DFT results

gaseous MoCp2(OMe)2, name: bis(cyclopentadienyl)dimethoxomolybdenum by ωB97M-V//ωB97X-D3(BJ) (remark: a ground state's spin is unsure) → Mo 4d character of the excess-electron orbital in the rearranged anion 62 %, O 2p character of the excess-electron orbital in the rearranged anion 18 %, C 2p character of the excess-electron orbital in the rearranged anion 15 %, √⟨r²⟩ for the orbital holding the added electron in the rearranged anion 1.8 Å